DFT results

We ran transition-state theory on r2SCAN+rVV10 on the reaction O-H* + MoF6 → O-MoF5* + HF at a full inhibitor layer of butylphosphonic acid (bound by BuPO3H2 + OH* → PC4H10O3* + H2O; 5.4 per nm²), less one molecule per cell, on amorphous Al$_{2}$O$_{3}$ with 7.2×10¹⁴ OH/cm² (1.11 nm² cell, gas at 10 Pa) (remark: not checked against measurements; one patch of a glass that a learned potential made; the reference layer relaxed to a lower form; the slab has a lower form; with estimated vibrations) and found that its base-10 logarithm of the per-site net rate in s⁻¹ at 250 °C, assuming no competing reactions is -1.7, its base-10 logarithm of the per-site net rate in s⁻¹ at 400 °C, assuming no competing reactions is -1.7 and its base-10 logarithm of the per-site net rate in s⁻¹ at 550 °C, assuming no competing reactions is -1.6.
We ran transition-state theory on optB88-vdW//r2SCAN+rVV10 on the reaction Ru(PhEt)(Et-chd) → Ru(PhEt)* + Et-chd (Ru(PhEt)(Et-chd) = (1-ethyl-1,4-cyclohexadiene)(ethylbenzene)ruthenium) at a full inhibitor layer of bis(dimethylamino)dimethylsilane (bound by SiMe2(NMe2)2 + H* → SiC4H12N* + C2H7N; 0.7 per nm²) on SiOCH, modeled as methylated amorphous SiO$_{2}$ with 2.8 Si-CH$_{3}$ and 1.4 OH per nm² (1.45 nm² cell, gas at 10 Pa) (remark: not checked against measurements; a spectator ligand has slipped on or left its metal; no saddle was found; one patch of a glass that a learned potential made; the products lie above the transition state; the slab may have a lower form; with estimated vibrations) and found that its base-10 logarithm of the per-site net rate in s⁻¹ at 150 °C, assuming no competing reactions is -36.4, its base-10 logarithm of the per-site net rate in s⁻¹ at 250 °C, assuming no competing reactions is -29.4 and its base-10 logarithm of the per-site net rate in s⁻¹ at 350 °C, assuming no competing reactions is -24.7.
We ran transition-state theory on rev-vdW-DF2//r2SCAN+rVV10 on the reaction MoO2Cl2 → MoO2Cl* + Cl* at a full inhibitor layer of diethyl sulfide (bound by Et2S → C2H5S* + C2H5*; 2.6 per nm²) on clean (110) facet of Mo (1.54 nm² cell, gas at 10 Pa) (remark: not checked against measurements; the inhibitors move aside, over an unknown barrier; the product can fall back, so it assumes a further step that takes 1 s; with estimated vibrations) and found that its base-10 logarithm of the per-site net rate in s⁻¹ at 250 °C, assuming no competing reactions is -5.3, its base-10 logarithm of the per-site net rate in s⁻¹ at 400 °C, assuming no competing reactions is -4.1 and its base-10 logarithm of the per-site net rate in s⁻¹ at 550 °C, assuming no competing reactions is -3.4.
When the reaction C2H3O2* → C2H3O* + O* at a full inhibitor layer of acetic acid (bound by AcOH → C2H3O2* + ½ H2; 6.7 per nm²) on clean (111) facet of Cu (1.48 nm² cell) is calculated with transition-state theory on optB88-vdW//r2SCAN+rVV10 (remark: r2SCAN+rVV10 missed its lab check on layers' densities and losses; faster ways of decomposing weren't searched; the product can fall back, so it assumes a further step that takes 1 s; the products may lie far above their lowest places), the base-10 logarithm of the per-site net rate in s⁻¹ at 150 °C, assuming no competing reactions is -27.6, the base-10 logarithm of the per-site net rate in s⁻¹ at 250 °C, assuming no competing reactions is -22.3, the base-10 logarithm of the per-site net rate in s⁻¹ at 350 °C, assuming no competing reactions is -18.7 and the base-10 logarithm of the per-site net rate in s⁻¹ at 450 °C, assuming no competing reactions is -16.1.
We ran transition-state theory on r2SCAN+rVV10 on the reaction [C6H5N]H* + MoO2Cl2 → [C6H5N]MoOCl2(OH)* at a full inhibitor layer of aniline (bound by aniline → C6H6N* + ½ H2; 2.0 per nm²), less one molecule per cell, on clean (0001) facet of Co (1.47 nm² cell, gas at 10 Pa) (remark: not checked against measurements; a higher saddle may lie on the way; an upper limit; other bonds change too; with estimated vibrations) and found that its base-10 logarithm of the per-site net rate in s⁻¹ at 250 °C, assuming no competing reactions is 4.2, its base-10 logarithm of the per-site net rate in s⁻¹ at 400 °C, assuming no competing reactions is 4.2 and its base-10 logarithm of the per-site net rate in s⁻¹ at 550 °C, assuming no competing reactions is 4.1.
When the reaction Ru(tmm)(CO)3 → Ru(tmm)(CO)2* + CO* (Ru(tmm)(CO)3 = tricarbonyl(trimethylenemethane)ruthenium) at a full inhibitor layer of butylamine (bound by BuNH2 → C4H10N* + ½ H2; 2.5 per nm²) on bare Ru(0001) (1.57 nm² cell, gas at 10 Pa) is calculated with transition-state theory on rev-vdW-DF2//r2SCAN+rVV10 (remark: not checked against measurements; from a constrained structure, not a true saddle; the inhibitors move aside, over an unknown barrier; the rate leaves out the wait in a deeper state, so may be far too fast; the top may be a constrained point on the way into the layer; with estimated vibrations), the base-10 logarithm of the per-site net rate in s⁻¹ at 150 °C, assuming no competing reactions is -8.9, the base-10 logarithm of the per-site net rate in s⁻¹ at 250 °C, assuming no competing reactions is -7.4 and the base-10 logarithm of the per-site net rate in s⁻¹ at 350 °C, assuming no competing reactions is -6.3.
We ran transition-state theory on optB88-vdW//r2SCAN+rVV10 on the reaction C6H11O* + H* → C6H12O at a full inhibitor layer of 3-hexyne (bound by hexyne + H* → C6H11*; 2.7 per nm²) on amorphous TiO$_{2}$ with 4.1×10¹⁴ OH/cm² (1.46 nm² cell) (remark: r2SCAN+rVV10 missed its lab check on layers' densities and losses; one patch of a glass that a learned potential made; the loss may only thin the layer) and found that its base-10 logarithm of the per-site net rate in s⁻¹ at 150 °C, assuming no competing reactions is -7.2, its base-10 logarithm of the per-site net rate in s⁻¹ at 250 °C, assuming no competing reactions is -2.2, its base-10 logarithm of the per-site net rate in s⁻¹ at 350 °C, assuming no competing reactions is 1.2 and its base-10 logarithm of the per-site net rate in s⁻¹ at 450 °C, assuming no competing reactions is 3.7.
We ran transition-state theory on rev-vdW-DF2//r2SCAN+rVV10 on the reaction MoOF4 → MoOF3* + F* at a full inhibitor layer of acetylacetone (enol) (bound by Hacac → C5H7O2* + ½ H2; 2.7 per nm²) on bare W(110) (1.48 nm² cell, gas at 10 Pa) (remark: not checked against measurements; other bonds change too; the adsorbed precursor is ionized, so this holds only at about one per cell; the product can fall back, so it assumes a further step that takes 1 s; with estimated vibrations) and found that its base-10 logarithm of the per-site net rate in s⁻¹ at 250 °C, assuming no competing reactions is 2.0, its base-10 logarithm of the per-site net rate in s⁻¹ at 400 °C, assuming no competing reactions is -1.5 and its base-10 logarithm of the per-site net rate in s⁻¹ at 550 °C, assuming no competing reactions is -3.7.